Simulation summary

At the SevenNet-l3i5 (machine-learned potential) level, layered perovskite potassium tetrafluoronickelate(II) (+1.12% shear deformation between [100] and [001]) shows an energy relative to the unstrained structure of 0.100 meV/atom and a τ of 0.183 GPa.
According to PET-OMAD-S+D3(BJ) (machine-learned potential), SnSiO4 (P2) (-4.5% uniaxial strain along [010]) has an energy relative to the unstrained structure of 1.833 meV/atom and an axial stress under uniaxial loading (tensile positive) of -0.868 GPa.
According to PET-OMat-S (machine-learned potential), a sheet of HfBiCl (+1% in-plane biaxial strain) has an energy relative to the unstrained structure of 1.790 meV/atom and an average in-plane stress (tensile positive) of 0.843 N/m.
According to DFT-PBEsol, Ge₃Si₃N₈ (R3̄m) (ε_[11̄00] = +3.6%, uniaxial) (remark: doubtful) has an energy relative to the unstrained structure of 18.02 meV/atom.